Relaxed structures from a DFT study of Be on Ga's site next to interstitial F in GaN (P63mc)

They can include metastable forms, forms that only their symmetry keeps from distorting, and reference structures, such as a clean host or a free molecule. Many lattices were held, and may come from another functional. Learned potentials proposed many of the starting structures, and made any amorphous part.

A supercell with the defect (1 Be, 1 F, 77 Ga and 78 N atoms, charge -1, net moment 1 μB), relaxed in HSE06:
157
Lattice="11.1438 -2.7574 5.1846 -1.592 -8.2721 10.3692 6.3679 -5.5148 -10.3692" pbc="T T T"
N 7.953 -6.434 -8.413
Ga 6.365 -7.352 -7.768
N 9.535 -7.352 -5.785
N 12.733 -7.358 -5.812
N 6.368 -7.346 -5.814
N 4.786 -4.577 -5.82
Ga 6.368 -9.187 -5.181
Ga 9.543 -9.193 -5.162
Ga 4.781 -6.412 -5.18
Ga 7.95 -6.412 -5.164
Ga 11.144 -6.431 -5.183
N 6.376 -9.181 -3.226
N 9.551 -9.186 -3.213
N 12.731 -9.199 -3.223
N 15.916 -9.195 -3.211
N 4.794 -6.385 -3.225
N 7.95 -6.388 -3.214
N 11.144 -6.429 -3.226
N 3.184 -3.673 -3.237
N 6.369 -3.496 -3.207
Ga 4.782 -10.107 -2.599
Ga 7.967 -10.124 -2.593
Ga 11.143 -10.136 -2.594
Ga 14.319 -10.126 -2.587
Ga 12.732 -7.358 -2.595
Ga 6.371 -7.332 -2.596
Ga 9.544 -7.335 -2.596
Ga 15.922 -7.348 -2.588
Ga 4.824 -4.508 -2.605
Ga 7.913 -4.51 -2.597
N 3.215 -1.831 -0.65
N 6.372 -12.871 -0.645
N 4.777 -10.112 -0.643
N 7.963 -10.112 -0.64
N 11.15 -10.125 -0.638
N 14.336 -10.101 -0.63
N 3.181 -7.35 -0.647
N 6.371 -7.35 -0.641
N 9.561 -7.358 -0.643
N 12.735 -7.354 -0.639
N 4.777 -4.603 -0.638
N 7.961 -4.607 -0.633
N 11.133 -4.59 -0.634
Ga 4.786 -11.953 -0.002
Ga 7.964 -11.952 -0.006
Ga 11.146 -11.972 -0.006
Ga 14.33 -11.941 0.003
Ga 3.185 -9.187 -0.008
Ga 6.373 -9.19 -0.016
Ga 9.563 -9.198 -0.013
Ga 12.736 -9.192 -0.002
Ga 4.769 -6.439 -0.015
Ga 7.976 -6.445 -0.009
Ga 11.147 -6.43 -0.001
Ga 14.328 -6.427 -0.007
Ga 3.198 -3.665 0.003
Ga 1.609 -0.923 -0.006
Ga 6.37 -3.811 0.099
N 4.777 -11.953 1.942
N 7.954 -11.946 1.949
N 3.176 -9.189 1.937
N 6.373 -9.183 1.932
N 9.564 -9.189 1.939
N 1.581 -6.429 1.945
N 4.768 -6.433 1.937
N 7.975 -6.438 1.946
N 11.146 -11.95 1.961
N 14.341 -11.925 1.962
N 12.74 -9.183 1.954
N 11.148 -6.433 1.955
N 3.183 -3.672 1.966
N 9.557 -3.674 1.965
N 9.507 -14.68 2.06
N 6.371 -3.742 2.062
Ga 6.365 -12.863 2.598
Ga 9.544 -12.846 2.625
Ga 12.748 -12.84 2.623
Ga 4.777 -10.11 2.555
Ga 7.968 -10.108 2.563
Ga 11.15 -10.109 2.586
Ga 14.346 -10.08 2.584
Ga 9.56 -7.358 2.591
Ga 3.176 -7.348 2.569
Ga 6.368 -7.34 2.567
Ga 12.749 -7.343 2.59
Ga 1.587 -4.595 2.595
Ga 4.755 -4.615 2.635
Ga 7.986 -4.616 2.635
Ga 11.16 -4.593 2.591
Ga 3.162 -1.837 2.635
Ga 6.37 -1.839 2.584
N 4.776 -10.096 4.479
N 7.984 -10.116 4.499
N 11.147 -10.102 4.541
N 9.555 -7.352 4.547
N 3.178 -7.334 4.506
N 6.37 -7.328 4.507
N 12.745 -7.343 4.548
N 14.34 -15.635 4.572
N 6.359 -12.852 4.553
N 9.549 -12.855 4.572
N 12.732 -12.857 4.57
N 1.588 -4.594 4.551
N 4.762 -4.602 4.58
N 7.977 -4.603 4.581
N 11.155 -4.596 4.55
Ga 3.163 -9.187 5.1
Ga 6.386 -9.182 5.101
Ga 12.736 -14.711 5.177
Ga 4.776 -11.898 5.208
Ga 7.953 -11.935 5.189
Ga 11.139 -11.936 5.194
Ga 9.549 -9.192 5.183
Ga 12.735 -9.183 5.178
Ga 4.772 -6.452 5.193
Ga 1.595 -6.438 5.188
Ga 7.955 -6.445 5.202
Ga 11.147 -6.434 5.187
Ga 6.368 -3.681 5.189
Ga 9.565 -3.682 5.208
N 3.183 -9.222 6.982
N 6.37 -9.22 6.983
N 12.734 -14.716 7.131
N 7.957 -11.943 7.14
N 11.132 -11.941 7.139
N 9.541 -9.195 7.139
N 4.776 -6.457 7.144
N 1.613 -6.445 7.141
N 11.138 -6.433 7.144
N 7.943 -6.45 7.153
Be 4.777 -9.965 7.379
Ga 12.722 -12.874 7.748
Ga 1.657 -10.096 7.736
Ga 7.895 -10.094 7.739
Ga 9.538 -12.86 7.778
Ga 11.13 -10.106 7.776
Ga 0.019 -7.357 7.766
Ga 3.211 -7.45 7.761
Ga 6.342 -7.449 7.766
Ga 9.54 -7.358 7.777
F 4.778 -9.195 8.71
N 12.708 -12.878 9.683
N 7.934 -10.103 9.721
N 11.139 -10.109 9.73
N 3.17 -7.366 9.745
N 9.555 -7.351 9.736
N 6.391 -7.362 9.751
Ga 11.144 -11.951 10.364
Ga 7.949 -11.939 10.373
Ga 9.543 -9.194 10.361
N 4.78 -10.215 10.494
Ga 3.16 -9.176 10.464
Ga 6.399 -9.174 10.466
N 11.156 -11.954 12.32
N 9.564 -9.191 12.321
N 6.418 -9.16 12.43
Ga 7.986 -10.112 12.996
